{"compound": "gaseous BF3", "system": "name: boron trifluoride", "method": "ωB97X-D3(BJ)", "boron–fluorine distance (centre to ligand) [Å]": 1.318, "bond angle ∠(F–B–F) [°]": 120}
{"compound": "intermediate in the gas-phase ligand-exchange reaction MoF5 + BH3 → MoHF4 + BH2F", "system": "doublet, with both the old and the new bonds", "method": "ωB97X-V", "B-F internuclear distance for the bond formed in going from reactants to products [Å]": 1.54, "Mayer bond order of the new B–F bond made by the reaction": 0.62}
{"compound": "the transition state of the gas-phase ligand exchange WF6 + BH3 → WHF5 + BH2F", "system": "singlet path, step 2 of 2", "method": "ωB97X-V", "B-F internuclear distance for the bond formed in going from reactants to products [Å]": 1.36, "Mayer bond order of the new B–F bond made by the reaction": 1.01}
{"compound": "transition state of the gas-phase ligand metathesis of BF3 with BCl3 yielding BClF2 and BCl2F", "system": "elementary reaction 1 of 2 in the spin-singlet route", "method": "ωB97X-D3(BJ)", "B-F internuclear distance for the bond formed in going from reactants to products [Å]": 1.65, "Mayer bond order of the new B–F bond made by the reaction": 0.56}
{"compound": "gaseous BF2Cl", "method": "PBE0-D3(BJ)", "B-F bond length (central atom to ligand) [Å]": 1.310, "B-Cl bond length (central atom to ligand) [Å]": 1.740, "partial charge on the central B from IAO population analysis [e]": 0.78, "QTAIM charge on the central B [e]": 2.36}
{"compound": "the gas-phase ligand exchange BF3 + AlCl3 → BClF2 + AlCl2F", "method": "ωB97X-D3(BJ)", "length of the reacting B–F bond in the first reactant [Å]": 1.32, "Mayer bond order (MBO) of the reactive B–F bond in the first reactant": 1.25, "q_Hirshfeld(B) in the first reactant [e]": 0.43, "Al–Cl bond length (reacting bond, second reactant) [Å]": 2.07, "Mayer bond order (MBO) of the reactive Al–Cl bond in the second reactant": 1.27, "Hirshfeld charge at the Al center of the second reactant [e]": 0.54}
{"compound": "post-reactive complex for IrF6 + BCl3 → IrClF5 + BCl2F (ligand exchange, gas phase)", "system": "spin-3/2 state", "method": "ωB97X-D3(BJ)", "B-F internuclear distance for the bond formed in going from reactants to products [Å]": 1.33, "Mayer bond order of the new B–F bond made by the reaction": 1.26}
{"compound": "second transition state in the aqueous cleavage of the B-F bond of [B(OH)2F-F]⁻ by OH⁻", "system": "3 further explicit waters, etchant at 1 mol/L, dissociative path; at this point: B-O forms and H transfer", "method": "B3LYP-D4/C-PCM", "remark": "continuum solvation is poor at so high a charge", "B–F distance to the leaving group [Å]": 3.719, "imaginary frequency magnitude [cm-1]": 247, "incipient B–O bond length [Å]": 1.980, "bond angle between the attacking and departing groups [°]": 39}
{"compound": "gaseous BF2(OH2)⁺", "system": "singlet, cation of: aquadifluoroboron", "method": "ωB97X-D3(BJ)", "boron–fluorine distance (centre to ligand) [Å]": 1.284, "B–O separation [Å]": 1.474, "bond angle ∠(F–B–F) [°]": 131, "angle between the B–F and B–O bonds [°]": 114}
{"compound": "gaseous BF(NH2)2⁺", "system": "doublet, cation of: diaminofluoroborane", "method": "ωB97X-D3(BJ)", "B–F separation [Å]": 1.313, "boron–nitrogen distance (centre to ligand) [Å]": 1.430, "angle between the B–F and B–N bonds [°]": 122, "bond angle ∠(N–B–N) [°]": 116}